Relaxed structures from a DFT study of an O vacancy near the interface of Si4O5N2 on Si(001)

They can include metastable forms and reference structures, such as a clean host or a free molecule. Learned potentials proposed many of the starting structures, and made any amorphous part.

A reaction's end (FH7N22O53Si154), relaxed in r2SCAN:
237
Lattice="11.5491 0 0 0 11.5491 0 -0.5436 -0.5228 28.8671" pbc="T T T"
O 10.916 7.31 0.129
O 0.388 11.347 0.291
O 3.287 11.31 0.311
Si 9.3 3.822 0.526
Si 10.292 11.406 0.492
O 5.124 6.021 0.575
Si 4.554 7.536 0.63
Si 4.931 11.244 0.602
Si 2.187 3.562 0.669
Si 5.173 3.274 0.82
Si 9.479 7.449 0.986
Si 2.262 7.585 1.017
Si 1.835 11.348 1.115
Si 9.561 1.783 1.798
O 5.568 8.078 1.788
Si 5.464 5.235 2.017
Si 1.795 5.527 2.034
Si 9.553 9.573 1.959
Si 5.475 1.446 2.124
Si 1.835 1.821 2.235
Si 9.397 5.504 2.191
Si 5.534 9.66 2.263
Si 1.811 9.422 2.378
Si 7.579 1.716 3.25
Si 11.348 1.853 3.409
Si 7.4 5.597 3.385
Si 11.4 5.554 3.426
Si 7.612 9.647 3.381
Si 3.656 5.56 3.506
Si 11.334 9.453 3.517
Si 3.696 1.715 3.631
Si 3.692 9.559 3.726
Si 7.495 3.65 4.72
Si 7.499 7.599 4.69
Si 7.581 -0.069 4.811
Si 11.351 7.494 4.813
Si 11.359 11.446 4.786
Si 3.7 3.682 4.912
Si 11.375 3.698 4.858
Si 3.7 7.512 4.873
Si 3.643 11.438 5.049
Si 9.402 7.531 6.136
Si 9.472 -0.106 6.194
Si 1.746 3.682 6.234
Si 5.646 3.674 6.212
Si 9.409 3.7 6.16
Si 1.735 7.533 6.186
Si 5.645 7.553 6.181
Si 5.659 11.425 6.221
Si 1.668 11.433 6.253
Si 9.415 5.629 7.542
Si 1.708 9.474 7.538
Si 9.441 9.479 7.512
Si 1.726 1.782 7.614
Si 5.628 1.769 7.594
Si 9.45 1.795 7.573
Si 1.745 5.628 7.579
Si 5.649 5.627 7.554
Si 5.621 9.481 7.552
Si 3.682 1.759 8.925
Si 3.698 5.637 8.92
Si 11.353 5.635 8.927
Si 3.651 9.499 8.873
Si 7.537 9.494 8.918
Si 11.356 9.488 8.907
Si 7.535 1.765 8.952
Si 11.364 1.784 8.96
Si 7.532 5.633 8.957
Si -0.174 -0.156 10.316
Si 3.662 -0.163 10.288
Si 7.524 -0.153 10.33
Si -0.175 3.701 10.299
Si 3.687 3.683 10.27
Si 7.52 3.687 10.29
Si -0.174 7.591 10.278
Si 3.662 7.602 10.261
Si 7.531 7.587 10.29
Si 1.771 3.67 11.643
Si 5.596 3.694 11.649
Si 9.44 3.653 11.629
Si 9.465 7.614 11.638
Si 5.583 7.668 11.622
Si 1.765 -0.162 11.693
Si 5.564 -0.151 11.675
Si 9.458 -0.146 11.691
Si 1.747 7.57 11.663
Si 9.484 5.624 12.856
Si 5.538 5.708 12.87
Si 5.56 1.764 13.04
Si 1.758 5.599 12.974
Si 1.747 1.766 13.067
Si 9.448 1.769 13.07
Si 1.804 9.475 13.092
Si 5.616 9.533 13.126
Si 9.451 9.504 13.085
Si 7.522 5.786 14.061
Si -0.209 5.456 14.265
Si 3.69 5.691 14.332
Si 7.486 1.731 14.399
Si -0.153 9.439 14.416
Si -0.177 1.722 14.457
Si 3.664 1.826 14.46
Si 3.712 9.472 14.544
Si 7.561 9.634 14.528
Si 7.332 3.867 15.302
Si -0.122 7.383 15.545
Si 7.537 7.561 15.61
Si -0.185 -0.219 15.836
Si 3.726 -0.09 15.84
Si -0.258 3.629 15.849
Si 3.611 3.826 15.772
Si 3.729 7.492 15.903
Si 7.635 -0.008 16.078
Si 9.073 3.869 16.762
Si 5.63 4.455 16.821
Si 9.498 7.103 16.801
Si 5.783 6.812 16.963
Si 1.673 6.918 16.97
Si 1.741 0.138 17.076
H 1.729 1.637 17.138
Si 1.699 4.395 17.09
Si 5.588 -0.032 17.312
N 9.296 5.44 17.418
Si 9.695 -0.036 17.526
O 8.324 2.766 17.803
O 5.366 10.108 18.191
O 1.335 7.896 18.269
N 5.667 1.342 18.444
O 6.056 3.956 18.364
N 9.807 7.632 18.446
O 6.293 7 18.518
O 9.515 10.221 18.489
O 10.249 1.09 18.62
Si 6.917 2.601 18.626
O 1.97 3.708 18.566
Si 9.715 6 18.958
Si 1.855 -0.062 19.425
O 11.144 5.419 19.462
O 3.424 8.659 19.539
Si 9.437 8.934 19.468
Si 4.448 9.926 19.541
N 3.578 -0.111 19.627
Si 1.822 8.356 19.736
Si 4.556 1.316 19.804
Si 7.154 7.069 19.893
N 1.065 1.481 19.997
Si 1.937 3.034 20.044
N 7.842 8.659 20.04
Si 10.888 1.306 20.116
O 7.41 2.314 20.132
N 8.485 5.912 20.118
N 1.272 9.987 20.261
N 3.509 2.536 20.565
O 1.373 7.067 20.698
O 7.579 -0.304 20.826
Si 0.445 5.674 20.828
O 10.417 9.046 20.808
O 5.448 9.686 20.78
O 10.152 2.5 20.937
H 6.158 6.842 20.94
O 1.334 4.278 20.997
O 10.675 0.008 21.058
Si 7.04 9.738 21.079
Si 7.051 1.177 21.257
N 5.37 1.147 21.363
Si -0.071 10.187 21.409
H 2.443 9.95 21.582
Si 8.999 5.635 21.726
N 10.736 5.837 22.022
H 2.857 0.589 22.078
Si 3.883 1.632 22.079
O 8.582 4.156 22.221
Si 9.232 2.684 22.287
F 2.993 9.68 22.308
O 7.992 1.645 22.483
O 8.106 6.697 22.557
O 7.311 9.267 22.618
Si 7.222 7.806 23.32
O 5.642 7.397 23.359
O 10.135 2.512 23.602
O 3.941 2.057 23.652
H 1.286 4.783 23.699
Si 10.933 6.145 23.708
O 10.724 7.737 24.009
Si 0.972 10.852 23.97
O 2.434 -0.026 24.345
H 7.064 4.359 24.346
N 0.843 5.467 24.298
O 3.216 8.005 24.322
O -0.052 0.476 24.433
O 9.633 5.515 24.466
Si 4.703 7.478 24.676
Si 3.536 1.035 24.902
Si 10.487 1.641 24.911
N 7.815 7.737 24.926
N 0.857 9.443 24.962
N 7.105 4.929 25.18
Si 8.368 6.074 25.319
Si 10.876 8.745 25.279
O 4.869 0.254 25.404
O 4.602 5.999 25.371
O 9.77 9.909 25.417
Si 2.172 8.481 25.475
O 9.214 0.919 25.614
N 5.351 8.607 25.805
O -0.442 2.695 25.963
Si 1.333 5.547 25.954
Si 7.03 8.825 26.032
N 7.25 10.549 26.01
O 3.006 1.949 26.131
Si 5.728 5.127 26.175
O 1.78 7.08 26.209
Si 8.882 11.008 26.235
O 2.462 4.471 26.391
Si 5.899 -0.089 26.629
O 2.913 9.394 26.579
O 10.879 7.898 26.655
N 5.08 3.66 26.795
N 8.854 6.158 26.941
Si 3.384 3.283 27.009
N -0.023 5.232 26.978
Si 4.397 9.103 27.133
O 6.464 1.286 27.284
Si -0.4 3.582 27.313
O 6.282 6.025 27.424
Si 10.45 6.508 27.394
O 7.424 8.381 27.552
O 9.208 10.985 27.829
Si 6.053 2.734 27.925
Si 7.613 6.797 27.947
N 5.06 10.53 27.852
O 0.684 2.843 28.243
O 9.824 3.529 28.204
O 4.3 7.89 28.183
O 7.392 3.435 28.499
H 1.2 7.296 28.526
N 3.168 2.983 28.725

A reaction's end (FH7N22O53Si154), relaxed in r2SCAN:
237
Lattice="11.5491 0 0 0 11.5491 0 -0.5436 -0.5228 28.8671" pbc="T T T"
O 10.921 7.323 0.142
O 3.287 11.316 0.314
O 0.385 11.352 0.293
Si 9.299 3.843 0.544
Si 10.291 11.418 0.507
O 5.123 6.034 0.568
Si 4.552 7.549 0.626
Si 4.932 11.26 0.611
Si 2.193 3.568 0.658
Si 5.184 3.289 0.815
Si 9.478 7.457 0.992
Si 2.261 7.591 1.023
Si 1.833 11.354 1.118
Si 9.563 1.796 1.806
O 5.579 8.092 1.77
Si 5.463 5.249 2.013
Si 1.793 5.529 2.03
Si 9.55 9.581 1.966
Si 5.478 1.464 2.123
Si 1.835 1.83 2.23
Si 9.384 5.518 2.207
Si 5.536 9.669 2.263
Si 1.809 9.428 2.381
Si 7.58 1.724 3.254
Si 11.352 1.861 3.411
Si 7.39 5.609 3.395
Si 11.399 5.558 3.427
Si 7.61 9.653 3.387
Si 3.654 5.564 3.502
Si 11.334 9.456 3.521
Si 3.696 1.723 3.627
Si 3.693 9.561 3.726
Si 7.493 3.656 4.723
Si 7.496 7.608 4.699
Si 7.581 -0.063 4.814
Si 11.352 7.497 4.815
Si 11.362 11.451 4.787
Si 3.7 3.687 4.911
Si 11.376 3.704 4.86
Si 3.699 7.514 4.873
Si 3.645 11.442 5.045
Si 9.403 7.532 6.138
Si 9.474 -0.104 6.193
Si 1.747 3.684 6.235
Si 5.644 3.675 6.213
Si 9.41 3.702 6.16
Si 1.735 7.533 6.187
Si 5.641 7.556 6.185
Si 5.658 11.428 6.221
Si 1.671 11.435 6.252
Si 9.416 5.629 7.543
Si 1.71 9.475 7.537
Si 9.443 9.48 7.512
Si 1.728 1.782 7.613
Si 5.627 1.769 7.594
Si 9.452 1.796 7.572
Si 1.747 5.628 7.581
Si 5.649 5.627 7.555
Si 5.62 9.483 7.553
Si 3.682 1.757 8.926
Si 7.537 1.762 8.948
Si 3.699 5.633 8.922
Si 11.354 5.631 8.928
Si 3.65 9.497 8.874
Si 7.539 9.492 8.916
Si 11.357 9.486 8.906
Si 11.366 1.782 8.959
Si 7.533 5.629 8.956
Si -0.173 -0.159 10.315
Si 3.662 -0.166 10.289
Si 7.526 -0.156 10.327
Si -0.173 3.696 10.3
Si 3.689 3.679 10.272
Si 7.523 3.681 10.286
Si -0.172 7.588 10.276
Si 3.663 7.598 10.26
Si 7.534 7.584 10.286
Si 9.44 3.643 11.628
Si 1.772 3.66 11.645
Si 5.603 3.685 11.647
Si 9.466 7.608 11.636
Si 5.587 7.661 11.618
Si 1.766 -0.168 11.694
Si 5.566 -0.158 11.67
Si 9.46 -0.152 11.69
Si 1.749 7.563 11.661
Si 9.483 5.616 12.851
Si 5.547 5.699 12.863
Si 5.563 1.754 13.037
Si 1.758 5.591 12.97
Si 1.749 1.757 13.072
Si 9.449 1.76 13.071
Si 1.804 9.466 13.089
Si 5.62 9.525 13.118
Si 9.453 9.497 13.082
Si 7.526 5.78 14.065
Si -0.212 5.442 14.258
Si 3.698 5.673 14.317
Si 7.486 1.712 14.399
Si -0.153 9.429 14.413
Si -0.177 1.712 14.462
Si 3.671 1.813 14.462
Si 3.718 9.462 14.533
Si 7.562 9.623 14.525
Si 7.327 3.851 15.29
Si -0.124 7.368 15.534
Si 7.547 7.557 15.618
Si -0.178 -0.233 15.838
Si 3.734 -0.108 15.838
Si 3.61 3.818 15.768
Si -0.258 3.624 15.851
Si 3.744 7.475 15.874
Si 7.638 -0.031 16.082
Si 9.065 3.855 16.75
Si 5.631 4.444 16.814
Si 9.507 7.095 16.814
Si 1.689 6.926 16.936
Si 5.786 6.802 16.959
Si 1.752 0.129 17.072
H 1.742 1.628 17.114
Si 1.702 4.39 17.095
Si 5.591 -0.062 17.318
N 9.257 5.43 17.406
Si 9.701 -0.072 17.53
O 8.321 2.749 17.791
O 1.38 7.999 18.161
O 5.373 10.084 18.209
N 5.668 1.323 18.438
O 6.053 3.938 18.355
O 6.273 6.993 18.521
N 9.825 7.593 18.473
O 9.531 10.177 18.485
O 10.236 1.057 18.625
Si 6.916 2.584 18.616
O 1.975 3.685 18.561
Si 9.675 5.955 18.956
Si 1.854 -0.102 19.417
O 11.063 5.289 19.459
Si 9.455 8.907 19.489
N 3.579 -0.136 19.623
O 3.434 8.627 19.577
Si 4.443 9.903 19.556
Si 1.816 8.348 19.681
Si 4.554 1.29 19.795
Si 7.135 7.064 19.895
N 1.062 1.445 19.985
Si 1.926 2.996 20.035
N 7.843 8.645 20.039
Si 10.888 1.268 20.116
O 7.413 2.307 20.123
N 8.448 5.892 20.122
N 1.233 9.96 20.179
O 1.377 6.94 20.466
N 3.496 2.498 20.565
O 7.582 -0.313 20.809
Si 0.422 5.618 20.771
O 10.415 9.03 20.841
O 5.442 9.678 20.809
O 10.152 2.466 20.933
H 6.14 6.856 20.947
O 1.308 4.228 20.988
O 10.686 -0.025 21.066
Si 7.044 9.731 21.074
Si 7.056 1.168 21.244
N 5.377 1.132 21.353
Si -0.02 10.161 21.379
Si 8.996 5.625 21.719
N 10.738 5.85 22.005
H 2.912 0.495 22.077
Si 3.885 1.593 22.068
O 8.601 4.14 22.219
Si 9.239 2.662 22.279
O 7.99 1.634 22.477
F 1.133 8.242 22.493
O 8.106 6.68 22.57
O 7.332 9.268 22.616
Si 7.234 7.81 23.317
O 5.645 7.421 23.356
H 1.001 8.594 23.384
O 3.927 2.042 23.635
O 10.143 2.477 23.593
H 1.504 5.172 23.625
Si 10.917 6.142 23.698
Si 0.957 10.915 23.938
O 10.617 7.72 24.064
O 2.454 -0.056 24.341
N 0.832 5.495 24.31
O 3.239 8.066 24.309
H 7.092 4.34 24.37
O 9.637 5.479 24.467
O -0.021 0.502 24.553
Si 4.718 7.503 24.678
N 0.862 9.384 24.847
Si 3.54 1.035 24.896
Si 10.473 1.663 24.938
N 7.808 7.741 24.93
N 7.111 4.939 25.183
Si 8.381 6.078 25.314
Si 10.857 8.743 25.297
O 4.872 0.256 25.4
O 4.607 6.023 25.367
O 9.792 9.935 25.45
Si 2.195 8.496 25.489
O 9.197 0.935 25.627
N 5.348 8.629 25.814
O 11.046 2.747 25.98
Si 1.345 5.566 25.957
Si 7.031 8.834 26.037
N 7.252 10.557 26.014
O 3.011 1.956 26.12
Si 5.732 5.142 26.172
O 1.844 7.09 26.219
Si 8.877 11.026 26.254
O 2.472 4.484 26.386
Si 5.901 -0.078 26.63
O 2.903 9.44 26.579
O 10.93 7.935 26.692
N 5.085 3.674 26.789
N 8.876 6.193 26.934
Si 3.389 3.291 27.002
N -0.008 5.266 26.977
Si 4.391 9.129 27.139
O 6.463 1.298 27.277
Si -0.398 3.62 27.329
O 6.293 6.04 27.419
Si 10.467 6.537 27.407
O 7.427 8.395 27.557
O 9.196 11.004 27.847
Si 6.064 2.749 27.919
Si 7.624 6.811 27.945
N 5.059 10.548 27.857
O 0.705 2.859 28.217
O 4.274 7.907 28.175
O 9.863 3.605 28.271
O 7.418 3.437 28.472
H 1.206 7.304 28.531
N 3.178 2.988 28.718

A reaction's end (FH7N22O53Si154), relaxed in r2SCAN:
237
Lattice="11.5491 0 0 0 11.5491 0 -0.5436 -0.5228 28.8671" pbc="T T T"
O 10.918 7.288 0.146
O 0.374 11.349 0.297
O 3.282 11.309 0.307
Si 9.298 3.823 0.531
Si 10.281 11.418 0.528
O 5.119 6.018 0.571
Si 4.556 7.535 0.625
Si 4.927 11.242 0.599
Si 2.187 3.547 0.66
Si 5.171 3.271 0.812
Si 9.476 7.447 0.99
Si 2.262 7.582 1.01
Si 1.828 11.345 1.112
Si 9.561 1.793 1.821
O 5.569 8.074 1.784
Si 5.458 5.231 2.013
Si 1.792 5.52 2.022
Si 9.55 9.57 1.969
Si 5.475 1.446 2.119
Si 1.835 1.816 2.237
Si 9.385 5.503 2.197
Si 5.531 9.657 2.259
Si 1.807 9.417 2.373
Si 7.574 1.719 3.257
Si 11.352 1.858 3.418
Si 7.389 5.595 3.388
Si 11.398 5.553 3.421
Si 7.606 9.645 3.384
Si 3.649 5.557 3.5
Si 11.335 9.451 3.52
Si 3.697 1.714 3.628
Si 3.689 9.558 3.722
Si 7.49 3.65 4.725
Si 7.494 7.598 4.692
Si 7.578 -0.07 4.812
Si 11.351 7.492 4.813
Si 11.36 11.446 4.788
Si 3.698 3.682 4.91
Si 11.376 3.704 4.862
Si 3.697 7.51 4.869
Si 3.643 11.436 5.046
Si 9.4 7.53 6.134
Si 9.471 -0.106 6.193
Si 1.747 3.685 6.236
Si 5.642 3.674 6.214
Si 9.408 3.702 6.16
Si 1.734 7.533 6.185
Si 5.64 7.553 6.181
Si 5.657 11.425 6.222
Si 1.67 11.434 6.253
Si 9.414 5.63 7.542
Si 1.709 9.475 7.536
Si 9.441 9.478 7.51
Si 1.726 1.783 7.613
Si 5.626 1.769 7.594
Si 9.45 1.796 7.572
Si 1.746 5.63 7.581
Si 5.646 5.628 7.555
Si 5.619 9.48 7.552
Si 3.681 1.761 8.927
Si 3.698 5.638 8.923
Si 11.353 5.636 8.927
Si 3.65 9.5 8.873
Si 7.538 9.494 8.916
Si 11.356 9.489 8.905
Si 7.535 1.766 8.95
Si 11.365 1.785 8.959
Si 7.531 5.634 8.956
Si -0.173 -0.155 10.314
Si 3.663 -0.161 10.288
Si 7.525 -0.153 10.328
Si -0.174 3.702 10.298
Si 3.687 3.685 10.272
Si 7.521 3.689 10.289
Si -0.172 7.592 10.276
Si 3.663 7.604 10.261
Si 7.533 7.588 10.288
Si 1.77 3.671 11.645
Si 5.598 3.697 11.648
Si 9.441 3.654 11.629
Si 9.466 7.615 11.636
Si 5.585 7.671 11.62
Si 1.766 -0.161 11.692
Si 5.566 -0.149 11.673
Si 9.46 -0.145 11.69
Si 1.748 7.572 11.661
Si 9.488 5.626 12.855
Si 5.541 5.712 12.867
Si 5.564 1.767 13.037
Si 1.758 5.602 12.973
Si 1.748 1.766 13.068
Si 9.45 1.77 13.068
Si 1.806 9.475 13.089
Si 5.619 9.534 13.123
Si 9.454 9.505 13.083
Si 7.525 5.791 14.058
Si -0.207 5.461 14.267
Si 3.693 5.694 14.327
Si 7.489 1.734 14.397
Si -0.149 9.439 14.413
Si -0.177 1.722 14.458
Si 3.668 1.826 14.456
Si 3.715 9.473 14.541
Si 7.564 9.635 14.525
Si 7.339 3.872 15.298
Si -0.117 7.388 15.549
Si 7.543 7.565 15.611
Si -0.18 -0.222 15.835
Si 3.727 -0.089 15.836
Si -0.251 3.632 15.848
Si 3.614 3.827 15.764
Si 3.731 7.493 15.899
Si 7.637 -0.009 16.074
Si 9.082 3.879 16.756
Si 5.632 4.457 16.812
Si 9.502 7.114 16.808
Si 5.786 6.813 16.957
Si 1.679 6.918 16.972
Si 1.745 0.146 17.074
H 1.734 1.645 17.119
Si 1.708 4.4 17.085
Si 5.59 -0.036 17.308
N 9.304 5.449 17.42
Si 9.697 -0.042 17.521
O 8.329 2.773 17.793
O 5.368 10.109 18.197
O 1.345 7.878 18.277
N 5.673 1.346 18.435
O 6.057 3.96 18.359
O 6.294 6.989 18.513
N 9.805 7.64 18.458
O 9.497 10.23 18.501
O 10.254 1.1 18.597
Si 6.921 2.607 18.608
O 1.99 3.725 18.565
Si 9.72 6.006 18.961
Si 1.851 -0.07 19.424
O 11.149 5.428 19.468
Si 9.433 8.943 19.483
Si 4.43 9.934 19.537
N 3.577 -0.1 19.611
O 3.413 8.666 19.557
Si 1.804 8.382 19.744
Si 4.552 1.323 19.787
Si 7.153 7.055 19.889
N 1.077 1.495 19.976
Si 1.942 3.046 20.039
N 7.83 8.649 20.039
Si 10.908 1.318 20.085
O 7.427 2.315 20.115
N 8.487 5.899 20.119
N 1.227 9.995 20.201
N 3.508 2.534 20.568
O 1.359 7.09 20.716
O 7.561 -0.326 20.814
Si 0.448 5.687 20.835
O 10.402 9.063 20.83
O 5.413 9.694 20.793
O 10.175 2.517 20.912
H 6.154 6.824 20.933
O 10.699 0.027 21.027
O 1.339 4.288 20.995
Si 7.01 9.715 21.073
Si 7.047 1.165 21.207
N 5.378 1.155 21.347
Si -0.055 10.203 21.39
Si 8.998 5.621 21.726
N 10.729 5.834 22.029
H 2.903 0.52 22.051
Si 3.883 1.611 22.065
O 8.585 4.131 22.219
Si 9.27 2.678 22.264
O 8.043 1.586 22.434
O 8.093 6.673 22.556
O 7.241 9.233 22.608
H 8.761 0.131 22.92
F 9.265 10.949 23.241
Si 7.206 7.781 23.316
O 5.631 7.349 23.361
O 3.928 2.032 23.637
O 10.143 2.45 23.588
H 1.217 4.715 23.715
Si 10.922 6.138 23.718
Si 0.971 10.846 23.967
O 10.713 7.722 24.055
O 2.485 -0.102 24.295
N 0.833 5.453 24.293
O 3.23 8.058 24.276
H 7.056 4.363 24.352
O 0.037 0.505 24.516
O 9.618 5.493 24.459
Si 4.698 7.479 24.674
Si 3.543 0.998 24.884
Si 10.508 1.626 24.932
N 7.813 7.732 24.917
N 0.86 9.433 24.958
N 7.092 4.937 25.182
Si 8.367 6.073 25.319
Si 10.894 8.728 25.324
O 4.886 0.236 25.384
O 4.58 6.012 25.391
Si 2.181 8.48 25.459
O 9.8 9.872 25.572
O 9.248 0.913 25.659
N 5.356 8.611 25.795
Si 1.34 5.53 25.944
O -0.456 2.731 25.951
Si 7.039 8.826 26.023
N 7.26 10.55 26.011
O 3.012 1.912 26.114
Si 5.716 5.132 26.179
O 1.825 7.057 26.168
Si 8.887 11.007 26.282
O 2.456 4.434 26.363
Si 5.904 -0.095 26.625
O 2.918 9.381 26.574
O 10.948 7.867 26.689
N 5.075 3.656 26.787
N 8.868 6.167 26.938
Si 3.382 3.255 26.991
N 0 5.225 26.994
Si 4.404 9.099 27.129
O 6.457 1.286 27.274
Si -0.395 3.58 27.321
O 6.289 6.02 27.427
Si 10.467 6.492 27.411
O 7.425 8.379 27.544
N 5.057 10.53 27.847
Si 6.054 2.733 27.919
Si 7.62 6.798 27.944
O 9.148 11.028 27.888
O 0.682 2.812 28.235
O 9.836 3.544 28.224
O 4.31 7.886 28.178
O 7.398 3.426 28.488
H 1.206 7.297 28.517
N 3.167 2.966 28.711

A reaction's end (FH7N22O53Si154), relaxed in r2SCAN:
237
Lattice="11.5491 0 0 0 11.5491 0 -0.5436 -0.5228 28.8671" pbc="T T T"
O 10.909 7.307 0.129
O 0.383 11.346 0.288
O 3.282 11.309 0.308
Si 9.293 3.819 0.524
Si 10.288 11.405 0.49
O 5.119 6.018 0.572
Si 4.55 7.533 0.626
Si 4.926 11.242 0.599
Si 2.182 3.561 0.673
Si 5.168 3.271 0.818
Si 9.471 7.447 0.985
Si 2.258 7.583 1.018
Si 1.83 11.346 1.113
Si 9.559 1.782 1.798
O 5.566 8.075 1.782
Si 5.462 5.233 2.014
Si 1.794 5.525 2.036
Si 9.55 9.572 1.958
Si 5.473 1.444 2.121
Si 1.834 1.818 2.236
Si 9.394 5.501 2.189
Si 5.533 9.657 2.258
Si 1.808 9.421 2.377
Si 7.577 1.714 3.249
Si 11.347 1.852 3.409
Si 7.398 5.595 3.383
Si 11.398 5.552 3.425
Si 7.61 9.645 3.379
Si 3.656 5.559 3.506
Si 11.333 9.451 3.516
Si 3.696 1.713 3.63
Si 3.692 9.558 3.724
Si 7.496 3.648 4.72
Si 7.5 7.598 4.689
Si 7.581 -0.071 4.81
Si 11.352 7.493 4.812
Si 11.36 11.444 4.786
Si 3.702 3.68 4.911
Si 11.376 3.697 4.858
Si 3.702 7.511 4.872
Si 3.646 11.435 5.048
Si 9.403 7.531 6.135
Si 9.473 -0.107 6.193
Si 1.747 3.681 6.234
Si 5.648 3.673 6.212
Si 9.411 3.699 6.16
Si 1.736 7.532 6.185
Si 5.646 7.553 6.18
Si 5.661 11.424 6.221
Si 1.671 11.432 6.253
Si 9.418 5.629 7.541
Si 1.712 9.473 7.538
Si 9.444 9.478 7.512
Si 1.729 1.78 7.613
Si 5.632 1.768 7.594
Si 9.454 1.794 7.572
Si 1.749 5.627 7.579
Si 5.652 5.627 7.554
Si 5.625 9.48 7.553
Si 3.686 1.759 8.925
Si 3.702 5.637 8.921
Si 11.357 5.635 8.927
Si 3.655 9.498 8.873
Si 7.542 9.493 8.918
Si 11.36 9.488 8.906
Si 7.54 1.765 8.952
Si 11.368 1.783 8.96
Si 7.536 5.634 8.956
Si -0.169 -0.156 10.316
Si 3.668 -0.163 10.289
Si 7.53 -0.154 10.33
Si -0.169 3.701 10.298
Si 3.693 3.683 10.271
Si 7.527 3.688 10.289
Si -0.168 7.591 10.278
Si 3.667 7.602 10.262
Si 7.538 7.588 10.29
Si 1.776 3.67 11.644
Si 5.604 3.696 11.647
Si 9.447 3.653 11.63
Si 9.472 7.615 11.64
Si 5.59 7.669 11.622
Si 1.771 -0.162 11.693
Si 5.571 -0.151 11.675
Si 9.465 -0.146 11.693
Si 1.753 7.571 11.664
Si 9.492 5.624 12.857
Si 5.546 5.709 12.869
Si 5.571 1.766 13.036
Si 1.764 5.599 12.975
Si 1.753 1.767 13.067
Si 9.455 1.769 13.07
Si 1.81 9.476 13.093
Si 5.624 9.534 13.126
Si 9.46 9.505 13.089
Si 7.53 5.789 14.062
Si -0.202 5.458 14.268
Si 3.699 5.692 14.33
Si 7.494 1.732 14.401
Si -0.143 9.441 14.422
Si -0.171 1.723 14.46
Si 3.675 1.829 14.453
Si 3.72 9.473 14.544
Si 7.569 9.636 14.53
Si 7.342 3.869 15.302
Si -0.109 7.384 15.55
Si 7.549 7.564 15.613
Si -0.172 -0.216 15.843
Si 3.738 -0.084 15.832
Si 3.62 3.826 15.769
Si -0.248 3.63 15.852
Si 3.738 7.491 15.901
Si 7.646 -0.008 16.082
Si 9.083 3.874 16.763
Si 5.638 4.456 16.818
Si 9.51 7.11 16.808
Si 5.792 6.814 16.961
Si 1.687 6.911 16.974
Si 1.759 0.164 17.07
H 1.744 1.663 17.109
Si 1.712 4.392 17.092
Si 5.594 -0.033 17.31
N 9.304 5.445 17.421
Si 9.707 -0.038 17.536
O 8.331 2.767 17.799
O 5.358 10.11 18.188
O 1.352 7.873 18.275
N 5.672 1.341 18.447
O 6.061 3.954 18.363
O 6.297 7.002 18.517
N 9.817 7.636 18.456
O 9.515 10.221 18.499
O 10.255 1.087 18.633
Si 6.925 2.602 18.622
O 1.99 3.709 18.57
Si 9.723 6.003 18.961
Si 1.851 -0.067 19.414
O 11.151 5.421 19.466
O 3.421 8.663 19.544
Si 9.448 8.937 19.482
Si 4.442 9.925 19.54
N 3.578 -0.111 19.645
Si 1.813 8.384 19.74
Si 4.561 1.311 19.804
Si 7.159 7.069 19.892
N 1.072 1.485 20.001
Si 1.937 3.04 20.049
N 7.847 8.658 20.041
Si 10.896 1.307 20.128
O 7.424 2.315 20.127
N 8.488 5.911 20.118
N 1.205 10 20.159
N 3.511 2.534 20.579
O 1.362 7.091 20.711
O 7.589 -0.304 20.825
Si 0.45 5.69 20.831
O 10.407 9.056 20.837
O 5.454 9.701 20.776
O 10.161 2.509 20.94
H 6.16 6.843 20.937
O 1.344 4.291 20.998
O 10.686 0.02 21.087
Si 7.046 9.738 21.076
Si 7.073 1.179 21.252
N 5.389 1.157 21.366
Si -0.04 10.193 21.382
Si 9 5.636 21.726
N 10.735 5.839 22.024
H 2.933 0.562 22.076
Si 3.92 1.663 22.08
O 8.583 4.157 22.224
H 3.305 10.589 22.177
Si 9.243 2.689 22.289
F 3.144 9.678 22.32
O 8.005 1.647 22.483
O 8.1 6.695 22.557
O 7.302 9.267 22.619
Si 7.214 7.804 23.317
O 5.633 7.395 23.356
O 10.141 2.516 23.607
O 3.923 2.066 23.653
H 1.3 4.808 23.69
Si 10.928 6.145 23.709
Si 0.956 10.841 23.948
O 10.713 7.735 24.013
O 2.434 -0.034 24.309
H 7.065 4.352 24.348
N 0.836 5.467 24.302
O 3.202 7.992 24.321
O -0.051 0.472 24.434
O 9.628 5.513 24.468
Si 4.693 7.474 24.673
Si 3.52 1.032 24.901
Si 10.487 1.637 24.912
N 7.805 7.734 24.924
N 0.85 9.441 24.959
N 7.099 4.925 25.179
Si 8.361 6.073 25.317
Si 10.869 8.743 25.281
O 4.857 0.253 25.395
O 4.596 5.994 25.368
O 9.762 9.907 25.417
Si 2.161 8.476 25.476
O 9.211 0.917 25.611
N 5.34 8.607 25.799
O -0.44 2.686 25.968
Si 1.325 5.545 25.956
Si 7.02 8.822 26.028
N 7.242 10.548 26.004
O 2.99 1.944 26.128
Si 5.721 5.123 26.173
O 1.773 7.077 26.216
Si 8.875 11.007 26.233
O 2.454 4.467 26.391
Si 5.89 -0.091 26.623
O 2.906 9.393 26.574
O 10.873 7.897 26.658
N 5.071 3.655 26.79
N 8.846 6.159 26.94
Si 3.375 3.279 27.009
N -0.032 5.23 26.977
Si 4.389 9.101 27.129
O 6.455 1.285 27.276
Si -0.406 3.578 27.314
O 6.275 6.022 27.421
Si 10.442 6.506 27.394
O 7.411 8.38 27.549
N 5.051 10.53 27.846
O 9.199 10.984 27.827
Si 6.045 2.73 27.922
Si 7.604 6.796 27.946
O 0.675 2.845 28.25
O 9.813 3.525 28.197
O 4.294 7.888 28.179
O 7.383 3.43 28.498
H 1.195 7.292 28.527
N 3.162 2.978 28.724
